DFT results

According to HSE06, a neutral Li vacancy in Rb2LiAlH6 (P-3m1) (60-atom cell) has a calculated widest band gap in the vicinity of the Fermi level of 3.257 eV, a calculated electronic gap between occupied and empty levels of 0.000 eV, a total magnetic moment per cell of 1 Bohr magnetons and a largest single-site spin moment (m_max) of 0.039 Bohr magnetons.